First-principles data

formula  symmetry  method  calculated widest gap near the Fermi level [eV]  calculated gap between filled and empty levels [eV]  lab value
CaWO4  I41/a  DD-RSH-CAM  7.589  7.589  -
Mg2SiO4 (dimagnesium silicate)  Fddd  EV93  4.830  4.830  Mg2SiO4 (forsterite, olivine, Pnma): band gap = 8.8 eV (approximate)